DFT results

When intermetallic Mo₃Al [#223] is calculated with r2SCAN, the ⟨q_Bader⟩ (Mo) is -0.39 e and the ⟨q_Bader⟩ (Al) is 1.18 e.